DFT results

Formula & Symmetry & Functional & Spin-fluctuation repulsion parameter μₛ \\
\hline
HfNi3Ge2 & C2/m & LDA & 0.16 \\
Y2Pd7Al12 & P-6 & LDA & 0.03 \\
TmRu$_2$ & #194 & LDA & 0.22 \\
Sc$_4$ZrO & #15 & LDA & 0.58 \\